Computed values

| compound | space group | functional | result |
|---|---|---|---|
| Au3NbSeS2Te | #8 | DFT-PBEsol | speed of sound (longitudinal, polycrystalline) 2.959 km s⁻¹; transverse wave speed cT in a polycrystalline solid 1.650 km s⁻¹; Debye temperature derived from elastic moduli 183.8 K |
| K2SiP2 | Ibam | r2SCAN0 | calculated bandgap energy 2.8 eV |